Calculated properties

Q: What does LDA give for the (110) surface of fluorite-type CoSi2 [Fm-3m] (3.8 Å film) (remark: doubtful: it includes the strain energy of another functional's geometry)?
A: The surface energy γ is 2.00 J m-2.

Q: What does LDA give for the (11-20) facet of scandium indium gallium nitride (ScIn2GaN4) [R-3m] (thickness t = 8.0 Å) (remark: doubtful: it includes the strain energy of another functional's geometry)?
A: The surface energy γ is 2.07 J m-2.

Task: estimate the r2SCAN result for the (100) surface of Sn2ZnO3 [C2/m] (4.4 Å film).
Answer: surface energy γ 0.63 J m-2

Task: estimate the PBE+D3 result for the (110) facet of LaB6 (lanthanum hexaboride) [Pm-3m] (thickness t = 14.7 Å) (remark: doubtful: it includes the strain energy of another functional's geometry).
Answer: surface energy γ 3.11 J m-2

Q: What does LDA give for the (100) facet of strontium silver aluminum antimonide (SrAg2AlSb) [I4mm] (thickness t = 8.9 Å)?
A: The surface energy γ is 0.95 J m-2.

Q: What does PBEsol give for the (001) facet of intermetallic Au4Ag [C2/m] (thickness t = 6.1 Å)?
A: The surface energy γ is 1.16 J m-2.

Task: estimate the RPBE result for the (11-20) facet of strontium platinum arsenide (SrPtAs) [P6_3/mmc] (thickness t = 4.2 Å) (remark: doubtful: it includes the strain energy of another functional's geometry).
Answer: surface energy γ 0.67 J m-2

Q: What does PBE+D3(BJ) give for the (001) facet of Cu2Sb (dicopper antimonide) [P4/nmm] (thickness t = 18.5 Å) (remark: doubtful: it includes the strain energy of another functional's geometry)?
A: The surface energy γ is 1.00 J m-2.

Experiment gives the (110) surface of ZnSe (F-43m) a surface energy of 0.6 J/m² ((110) face, fracture energy, fracture experiments).
Q: What does PBE+D3 give for the (110) surface of zinc-blende ZnSe [F-43m] (11.9 Å film)?
A: The surface energy γ is 0.59 J m-2.

Task: estimate the PET-OMat-S (machine-learned potential) result for the (001) facet of niobium molybdenum silicide (Nb2MoSi6) [C222] (thickness t = 6.5 Å).
Answer: surface energy γ 1.88 J m-2

Q: What does PET-OMat-S (machine-learned potential) give for the (010) surface of TiSi [Cmmm] (4.2 Å film)?
A: The surface energy γ is 1.03 J m-2.

Task: estimate the PBE+D3(BJ) result for the (11-20) facet of AlGaNP [R3m] (thickness t = 7.1 Å) (remark: doubtful: it includes the strain energy of another functional's geometry).
Answer: surface energy γ 0.88 J m-2

Task: estimate the PET-MAD-S 1.6 (machine-learned potential) result for the (010) facet of niobium vanadium phosphide (NbVP2) [Imm2] (thickness t = 9.9 Å).
Answer: surface energy γ 2.78 J m-2

Q: What does LDA give for the (110) facet of B1 zirconium mononitride (thickness t = 6.4 Å) (remark: doubtful: it includes the strain energy of another functional's geometry)?
A: The surface energy γ is 3.18 J m-2.

Task: estimate the PET-OMAD-S+D3(BJ) (machine-learned potential) result for the (100) facet of indium aluminum arsenide (In2Al3As5) [Imm2] (thickness t = 4.1 Å).
Answer: surface energy γ 0.82 J m-2

Q: What does PBEsol give for the (100) facet of Ga2NP [Pmn2_1] (thickness t = 5.2 Å)?
A: The surface energy γ is 0.82 J m-2.

Task: estimate the PET-OMAD-S (machine-learned potential) result for the (100) facet of intermetallic Ca2Au2Pb [P4/mbm] (thickness t = 7.9 Å).
Answer: surface energy γ 0.77 J m-2

Task: estimate the PBEsol result for the (10-10) facet of MnBi (manganese bismuth) [P6_3/mmc] (thickness t = 7.3 Å).
Answer: surface energy γ 0.82 J m-2

Q: What does PET-OMat-S+D3(BJ) (machine-learned potential) give for the (101) facet of beta-cuprous mercuric iodide [I-42m] (thickness t = 5.6 Å)?
A: The surface energy γ is 0.26 J m-2.

Q: What does r2SCAN give for the (101) facet of copper thallium sulfide (Cu2TlS2) [I4/mmm] (thickness t = 10.7 Å) (remark: doubtful: it includes the strain energy of another functional's geometry)?
A: The surface energy γ is 0.43 J m-2.

Task: estimate the r2SCAN+D3(BJ) result for the (11-20) surface of CuPt-ordered Ga2AsSb [R3m] (8.3 Å film) (remark: doubtful: it includes the strain energy of another functional's geometry).
Answer: surface energy γ 0.70 J m-2

Task: estimate the PBEsol result for the (11-20) facet of yttrium aluminum nitride (YAlN2) [P3m1] (thickness t = 8.6 Å).
Answer: surface energy γ 0.89 J m-2

Q: What does LDA give for the (010) facet of intermetallic CuAl4 [Immm] (thickness t = 7.7 Å)?
A: The surface energy γ is 1.19 J m-2.

Q: What does PBE give for the (11-20) surface of Cs2PtCl3I3 [R3m] (4.0 Å film)?
A: The surface energy γ is 0.08 J m-2.